{"formula": "slab model of the cubic HfO2 (100) surface (Fm-3m, free-standing, 5 cation layers)", "case": "bare, held to its symmetry", "xc": "r²SCAN+rVV10", "remark": "not checked against measurements; keeps its phase only while its symmetry is held", "average bond length of 2-fold coordinated surface O [Å]": 2.03, "average q_Bader of surface O bound to 2 cations [e]": -1.26, "average bond length of 4-fold coordinated surface O [Å]": 2.22, "average q_Bader of surface O bound to 4 cations [e]": -1.33}